Simulation summary

* the reaction CCHCHC(C)C* → CCHCHCC* + C* on Ru(10-15): harmonic transition-state theory on r2SCAN+rVV10//rev-vdW-DF2 (remark: the same calculation in rev-vdW-DF2 missed its lab check on barriers) log10 of the forward rate constant in s⁻¹ at 200 °C 1.9, log10 of the forward rate constant in s⁻¹ at 300 °C 3.9, log10 of the forward rate constant in s⁻¹ at 400 °C 5.4, log10 of the reverse rate constant in s⁻¹ at 300 °C, per site at unit coverages -6.2